Calculated properties

r2SCAN gives Zr3AlGe5 (Amm2) a maximum ρλ over the transport axes of 80.6 ×10⁻¹⁶ Ω m². r2SCAN gives Y3Mg3CuAuGa (No. 174) a maximum ρλ over the transport axes of 62.8 ×10⁻¹⁶ Ω m². r2SCAN gives Zr3RhAl3 (No. 63) a maximum ρλ over the transport axes of 33.6 ×10⁻¹⁶ Ω m². r2SCAN predicts that Y5Zn2Bi (I4/mcm) has a maximum ρλ over the transport axes of 42.3 ×10⁻¹⁶ Ω m² and a current spin polarisation P of 7 %.